Within LDA, rubidium sodium bromide (Rb2Na3Br5) (space group No. 12) (remark: doubtful: it includes the strain energy of another functional's geometry) is found to have a formation energy of -1.9 eV per atom.
CaBSbO5 (space group No. 152) was studied in AM05 (remark: doubtful: it includes the strain energy of another functional's geometry), where its formation energy equals -2.0 eV per atom.
BeCd3TeS3 (space group No. 38) was studied in PET-OMAD-S+D3(BJ) (machine-learned potential), where its formation energy equals -0.6 eV per atom.
Within RPA@r2SCAN, the Hf-Au-Ag compound HfAuAg (space group No. 107) is found to have a formation energy of -0.3 eV per atom.